r2SCAN run on amorphous In-Zn oxide (In:Zn = 5:1), In atom (bonded to 5 O; 2.63 Å from the defect) at two interstitial H from a split H2 (charge 0; as one H on metal and a hydroxyl; the metals nearest to either H are In at 1.8 Å, Zn at 2.3 Å, In at 2.6 Å, In at 2.8 Å and In at 3.2 Å) (remark: such values missed their lab check, which had only other elements; a learned potential made the glass) finished: indium-115 quadrupolar coupling C_Q = 214 MHz, quadrupolar asymmetry parameter η_Q = 0.24